Tl₂GeTeO₆ [R3] was studied in r2SCAN+rVV10, where its density equals 7.15 g/cm³, its energy above competing phases equals -23 meV/atom and its cohesive energy equals 4.17 eV/atom.
Gd3Pd6Ga2 [Im-3m] was studied in r2SCAN meta-GGA, where its density equals 9.80 g/cm³, its energy above competing phases equals 45 meV/atom, its cohesive energy equals 4.69 eV/atom and its states at Fermi level equals 0.36 per eV per atom.
C49 ZrSi₂ was studied in r2SCAN meta-GGA, where its density equals 4.87 g/cm³, its energy above competing phases equals -2 meV/atom, its cohesive energy equals 5.66 eV/atom and its states at Fermi level equals 0.21 per eV per atom. In experiments on it, the density is 4.88 g/cm³ (orthorhombic, theoretical density).
Within r2SCAN+rVV10, CrSBr [Pmmn] is found to have a density of 4.09 g/cm³, an energy above competing phases of -3 meV/atom and a cohesive energy of 3.84 eV/atom. Experiment gives it a density of 4.099 g/cm³ (single crystal, 294 K, X-ray density, single-crystal X-ray diffraction).
Within r2SCAN meta-GGA, RhLaC₂ [P4₁] is found to have a density of 7.27 g/cm³, an energy above competing phases of -39 meV/atom, a cohesive energy of 6.60 eV/atom and a states at Fermi level of 0.06 per eV per atom.
Within r2SCAN+rVV10, Mo₄W₂Ta₃ [P3̄m1] is found to have a density of 14.74 g/cm³, an energy above competing phases of 31 meV/atom, a cohesive energy of 7.45 eV/atom and a states at Fermi level of 0.40 per eV per atom.
Mn₁₆O₃₁N [Fmm2] was studied in r2SCAN+U, where its density equals 5.19 g/cm³ and its energy above competing phases equals 58 meV/atom.
Mg₂BiO₄ [Fd3̄m] was studied in r2SCAN meta-GGA, where its density equals 6.21 g/cm³, its energy above competing phases equals 58 meV/atom and its cohesive energy equals 4.54 eV/atom.
Mo₇PdSe₁₆ [P1] was studied in r2SCAN+rVV10, where its density equals 6.73 g/cm³, its energy above competing phases equals 104 meV/atom and its cohesive energy equals 4.33 eV/atom.
Within r2SCAN meta-GGA, Al₁₅CoGe₁₆O₄₈ [P312] is found to have a density of 4.27 g/cm³, an energy above competing phases of 34 meV/atom and a cohesive energy of 5.61 eV/atom.
MoPuC₂ [Pnma] was studied in r2SCAN meta-GGA, where its density equals 11.59 g/cm³, its energy above competing phases equals -28 meV/atom, its cohesive energy equals 6.31 eV/atom and its states at Fermi level equals 0.17 per eV per atom.
Within r2SCAN+rVV10, HgAg₂SiTeS₃ [Cm] is found to have a density of 5.84 g/cm³, an energy above competing phases of 68 meV/atom and a cohesive energy of 3.27 eV/atom.